Calculated properties

Crystal & Symmetry & Functional & Average QTAIM charge of Zr [e] & Average QTAIM charge of V [e] & Average QTAIM charge of Ga [e] \\
\hline
ZrV2Ga4 & I4/mmm, No. 139 & r²SCAN & 1.41 & 0.70 & -0.70 \\